Relaxed structures from a DFT study of Si on Al's site next to Zn on Al's site in Al2O3 (R-3c)

They can include metastable forms, forms that only their symmetry keeps from distorting, and reference structures, such as a clean host or a free molecule. Many lattices were held, and may come from another functional. Learned potentials proposed many of the starting structures, and made any amorphous part.

A supercell with the defect (30 Al, 48 O, 1 Si and 1 Zn atoms, charge +1, net moment 1 μB), relaxed in r2SCAN:
80
Lattice="4.7596 8.2438 0 9.5191 0 0 4.7596 -2.7479 -8.6642" pbc="T T T"
Al 9.526 -0.016 -8.427
Al 14.274 0.017 -8.428
Al 11.887 4.109 -8.426
Al 16.666 4.116 -8.425
O 5.717 -1.392 -7.582
O 10.436 -1.381 -7.582
O 7.846 -0.163 -7.558
O 12.629 -0.119 -7.582
O 10.246 1.477 -7.587
O 15.01 1.487 -7.579
O 8.063 2.74 -7.582
O 12.816 2.753 -7.575
O 10.247 4.011 -7.581
O 15.008 4.011 -7.583
O 17.381 5.607 -7.585
O 12.599 5.637 -7.545
Al 7.136 1.373 -6.721
Al 11.897 1.366 -6.741
Al 9.5 5.49 -6.748
Al 14.293 5.487 -6.737
Si 7.133 -1.387 -6.323
Al 11.896 -1.373 -6.261
Al 14.254 2.739 -6.266
Al 9.533 2.762 -6.27
O 8.693 -1.468 -5.48
O 6.401 -0.029 -5.544
O 8.63 1.349 -5.476
O 6.413 2.658 -5.46
O 11.047 5.558 -5.48
O 4.034 -1.5 -5.427
O 11.162 0.108 -5.422
O 13.36 1.361 -5.422
O 11.177 2.642 -5.421
O 13.553 4.238 -5.418
O 8.816 4.252 -5.417
O 15.713 5.508 -5.411
Al 4.769 -0.02 -4.595
Al 9.513 0 -4.58
Al 7.153 4.129 -4.555
Al 11.907 4.125 -4.575
Al 11.897 1.373 -4.095
Al 9.495 5.51 -4.078
Al 14.281 5.464 -4.077
Zn 7.154 1.394 -3.998
O 3.285 -0.006 -3.253
O 5.388 1.237 -3.254
O 10.236 1.264 -3.257
O 5.684 4.108 -3.251
O 10.459 4.151 -3.273
O 7.855 5.427 -3.253
O 12.636 5.378 -3.252
O 10.248 6.981 -3.261
O 14.99 6.975 -3.276
O 8.107 -0.087 -3.238
O 12.623 2.862 -3.25
O 7.93 2.99 -3.221
Al 4.751 2.755 -2.4
Al 9.536 2.771 -2.413
Al 11.885 6.844 -2.394
Al 7.125 6.876 -2.409
Al 4.749 -0.012 -1.923
Al 9.514 0.002 -1.914
Al 7.155 4.128 -1.915
Al 11.904 4.126 -1.931
O 1.646 -0.118 -1.089
O 6.413 -0.115 -1.097
O 4.027 1.478 -1.075
O 8.797 1.49 -1.081
O 6.217 2.737 -1.095
O 10.977 2.754 -1.092
O 4.023 3.993 -1.07
O 8.804 4.025 -1.064
O 6.404 5.608 -1.084
O 11.171 5.607 -1.086
O 8.589 6.882 -1.059
O 13.359 6.863 -1.074
Al 2.372 1.374 -0.297
Al 7.142 1.37 -0.247
Al 4.753 5.486 -0.243
Al 9.523 5.5 -0.237

A supercell with the defect (30 Al, 48 O, 1 Si and 1 Zn atoms, charge +1, net moment 1 μB), relaxed in HSE06:
80
Lattice="4.7596 8.2438 0 9.5191 0 0 4.7596 -2.7479 -8.6642" pbc="T T T"
Al 9.528 -0.017 -8.425
Al 14.273 0.017 -8.427
Al 11.886 4.109 -8.426
Al 16.665 4.116 -8.422
O 5.721 -1.393 -7.581
O 10.436 -1.382 -7.582
O 7.846 -0.166 -7.557
O 12.629 -0.119 -7.582
O 10.243 1.477 -7.583
O 15.009 1.487 -7.578
O 8.063 2.738 -7.579
O 12.815 2.753 -7.575
O 10.246 4.011 -7.581
O 15.007 4.009 -7.58
O 17.381 5.607 -7.584
O 12.597 5.64 -7.544
Al 7.133 1.368 -6.728
Al 11.896 1.366 -6.742
Al 9.501 5.491 -6.748
Al 14.291 5.487 -6.737
Si 7.132 -1.388 -6.329
Al 11.896 -1.374 -6.26
Al 14.252 2.74 -6.266
Al 9.533 2.764 -6.27
O 6.4 -0.033 -5.551
O 8.689 -1.468 -5.483
O 8.624 1.348 -5.469
O 6.417 2.655 -5.455
O 11.049 5.561 -5.483
O 4.033 -1.501 -5.427
O 11.161 0.107 -5.421
O 13.36 1.36 -5.422
O 11.176 2.642 -5.42
O 13.554 4.238 -5.417
O 8.816 4.252 -5.416
O 15.712 5.507 -5.41
Al 4.769 -0.022 -4.6
Al 9.515 -0.006 -4.578
Al 7.156 4.134 -4.551
Al 11.907 4.127 -4.577
Al 11.897 1.373 -4.092
Al 9.496 5.511 -4.075
Al 14.281 5.463 -4.075
Zn 7.157 1.397 -4.007
O 3.288 -0.004 -3.253
O 5.395 1.238 -3.258
O 10.235 1.264 -3.256
O 5.685 4.109 -3.25
O 10.46 4.152 -3.274
O 7.856 5.43 -3.253
O 12.636 5.379 -3.251
O 10.248 6.981 -3.261
O 14.988 6.975 -3.275
O 8.104 -0.085 -3.24
O 12.623 2.862 -3.249
O 7.93 2.995 -3.218
Al 4.752 2.757 -2.401
Al 9.537 2.772 -2.415
Al 11.884 6.843 -2.394
Al 7.125 6.878 -2.413
Al 4.749 -0.014 -1.922
Al 9.515 0.002 -1.912
Al 7.157 4.129 -1.913
Al 11.904 4.125 -1.931
O 1.647 -0.119 -1.089
O 6.412 -0.116 -1.096
O 4.028 1.478 -1.077
O 8.797 1.49 -1.08
O 6.217 2.737 -1.094
O 10.977 2.754 -1.092
O 4.023 3.992 -1.069
O 8.806 4.025 -1.062
O 6.404 5.608 -1.084
O 11.172 5.606 -1.085
O 8.589 6.882 -1.059
O 13.358 6.863 -1.074
Al 2.373 1.374 -0.301
Al 7.142 1.369 -0.249
Al 4.753 5.485 -0.244
Al 9.522 5.502 -0.237

A supercell with the defect (30 Al, 48 O, 1 Si and 1 Zn atoms, charge +1, net moment 1 μB), relaxed in PBEsol:
80
Lattice="4.7596 8.2438 0 9.5191 0 0 4.7596 -2.7479 -8.6642" pbc="T T T"
Al 9.525 -0.016 -8.425
Al 14.275 0.017 -8.424
Al 11.887 4.109 -8.424
Al 16.666 4.115 -8.424
O 5.719 -1.392 -7.579
O 10.438 -1.381 -7.582
O 7.845 -0.164 -7.556
O 12.629 -0.12 -7.582
O 10.246 1.479 -7.589
O 15.01 1.488 -7.578
O 8.065 2.74 -7.582
O 12.818 2.752 -7.576
O 10.247 4.011 -7.58
O 15.008 4.011 -7.585
O 17.38 5.609 -7.585
O 12.599 5.638 -7.545
Al 7.137 1.375 -6.717
Al 11.897 1.367 -6.744
Al 9.499 5.489 -6.749
Al 14.293 5.487 -6.74
Si 7.134 -1.387 -6.325
Al 11.897 -1.372 -6.258
Al 14.256 2.739 -6.263
Al 9.532 2.761 -6.267
O 8.695 -1.47 -5.477
O 6.402 -0.025 -5.54
O 8.63 1.35 -5.479
O 6.412 2.658 -5.461
O 11.044 5.558 -5.477
O 4.035 -1.5 -5.426
O 11.162 0.109 -5.422
O 13.358 1.36 -5.421
O 11.178 2.641 -5.421
O 13.553 4.24 -5.419
O 8.816 4.253 -5.417
O 15.712 5.508 -5.411
Al 4.77 -0.017 -4.594
Al 9.51 0.003 -4.583
Al 7.151 4.126 -4.563
Al 11.907 4.125 -4.578
Al 11.896 1.372 -4.093
Al 9.497 5.51 -4.078
Al 14.28 5.466 -4.077
Zn 7.153 1.393 -3.991
O 3.284 -0.007 -3.253
O 5.387 1.236 -3.254
O 10.236 1.263 -3.256
O 5.685 4.108 -3.251
O 10.459 4.15 -3.272
O 7.853 5.422 -3.254
O 12.635 5.377 -3.252
O 10.247 6.982 -3.259
O 14.99 6.976 -3.276
O 8.109 -0.087 -3.239
O 12.62 2.863 -3.25
O 7.928 2.985 -3.225
Al 4.751 2.753 -2.405
Al 9.538 2.769 -2.414
Al 11.886 6.845 -2.398
Al 7.126 6.875 -2.41
Al 4.75 -0.011 -1.922
Al 9.513 0.001 -1.914
Al 7.152 4.127 -1.914
Al 11.904 4.126 -1.929
O 1.646 -0.12 -1.087
O 6.414 -0.116 -1.096
O 4.029 1.479 -1.074
O 8.799 1.492 -1.08
O 6.216 2.737 -1.096
O 10.976 2.755 -1.09
O 4.023 3.99 -1.069
O 8.804 4.023 -1.067
O 6.404 5.609 -1.085
O 11.172 5.608 -1.086
O 8.587 6.882 -1.06
O 13.358 6.863 -1.074
Al 2.373 1.374 -0.301
Al 7.142 1.37 -0.249
Al 4.753 5.486 -0.245
Al 9.523 5.5 -0.239

A supercell with the defect (30 Al, 48 O, 1 Si and 1 Zn atoms, charge +1, net moment 1 μB), relaxed in RPBE:
80
Lattice="4.7596 8.2438 0 9.5191 0 0 4.7596 -2.7479 -8.6642" pbc="T T T"
Al 9.525 -0.016 -8.425
Al 14.274 0.018 -8.424
Al 11.887 4.109 -8.424
Al 16.667 4.115 -8.423
O 5.713 -1.392 -7.581
O 10.434 -1.381 -7.582
O 7.846 -0.16 -7.557
O 12.631 -0.116 -7.583
O 10.25 1.475 -7.591
O 15.013 1.485 -7.579
O 8.061 2.74 -7.583
O 12.814 2.753 -7.576
O 10.249 4.014 -7.58
O 15.009 4.016 -7.587
O 17.382 5.605 -7.585
O 12.601 5.634 -7.546
Al 7.138 1.376 -6.717
Al 11.898 1.367 -6.744
Al 9.499 5.489 -6.748
Al 14.293 5.487 -6.74
Si 7.134 -1.387 -6.324
Al 11.897 -1.373 -6.259
Al 14.256 2.74 -6.264
Al 9.533 2.761 -6.268
O 8.694 -1.467 -5.477
O 6.399 -0.027 -5.539
O 8.638 1.349 -5.482
O 6.41 2.667 -5.466
O 11.048 5.557 -5.476
O 4.032 -1.497 -5.426
O 11.161 0.106 -5.423
O 13.362 1.36 -5.422
O 11.176 2.645 -5.421
O 8.814 4.249 -5.418
O 13.551 4.236 -5.419
O 15.717 5.508 -5.412
Al 4.768 -0.018 -4.594
Al 9.512 0.001 -4.583
Al 7.152 4.128 -4.563
Al 11.906 4.125 -4.577
Al 11.896 1.372 -4.093
Al 9.497 5.51 -4.077
Al 14.28 5.465 -4.077
Zn 7.152 1.392 -3.986
O 3.277 -0.008 -3.253
O 5.377 1.239 -3.252
O 10.238 1.266 -3.256
O 5.682 4.107 -3.252
O 10.456 4.151 -3.272
O 7.855 5.427 -3.254
O 12.638 5.379 -3.251
O 10.249 6.979 -3.26
O 14.995 6.971 -3.277
O 8.111 -0.097 -3.237
O 12.621 2.859 -3.249
O 7.935 2.989 -3.225
Al 4.749 2.755 -2.403
Al 9.54 2.769 -2.413
Al 11.885 6.842 -2.396
Al 7.126 6.875 -2.41
Al 4.748 -0.011 -1.922
Al 9.513 0 -1.913
Al 7.154 4.128 -1.915
Al 11.904 4.126 -1.929
O 1.644 -0.117 -1.087
O 6.412 -0.112 -1.098
O 4.025 1.476 -1.072
O 8.796 1.488 -1.082
O 6.221 2.736 -1.098
O 10.98 2.755 -1.09
O 4.021 3.994 -1.069
O 8.802 4.027 -1.065
O 6.402 5.605 -1.085
O 11.17 5.604 -1.086
O 8.591 6.882 -1.06
O 13.363 6.862 -1.073
Al 2.372 1.374 -0.299
Al 7.142 1.37 -0.249
Al 4.753 5.485 -0.244
Al 9.523 5.5 -0.239
